DFT-PBEsol predicts that In2IrLa6 (space group P-62m) has a ΔE_f of -0.44 eV atom⁻¹.
DFT (r2SCAN) predicts that KNaSn2I6 (space group R3) has an atomic volume of 43.3 Å^3/atom.
DFT (r2SCAN) predicts that KO4RbW (space group Cmcm) has an electronic dielectric constant of 2.45, a lowest zone-centre optical mode frequency of 15 cm-1 and a maximum phonon frequency ω_max at Γ (with NAC) of 947 cm-1.
DFT (r2SCAN) predicts that BaNb2O6Sr (space group P4/mmm) has a spectral width of the transparent region above the lowest plasmon frequency of 0.54 eV, a width of the photon-energy range with indefinite permittivity of 0.00 eV, a metric chroma (C*) of 82, a L* value of 58, an a* of 62 and a b* (yellowness/blueness) of 54.
DFT (r2SCAN) gives GaGeIr (space group F-43m) a magnetization M of 0.00 μB/atom.
DFT (r2SCAN) gives S4SnSr3 (space group R3m) a conduction-band density of states effective mass of 0.89 m_e, a m*_e along the lightest axis of 0.43 m_e, an electron effective mass in the heaviest direction of 0.49 m_e, a splitting between the lowest and next conduction bands at the conduction band minimum of 0.09 eV, a DOS effective mass m_d* for holes of 0.22 m_e and a smallest principal effective mass of holes of 0.20 m_e.
DFT (r2SCAN) predicts that ThGeO4 (space group P-43m) has a ΔE_f of -2.70 eV atom⁻¹.
hybrid DFT (HSE06) gives Br6InSb (space group C2) a calculated electronic band gap of 2.94 eV.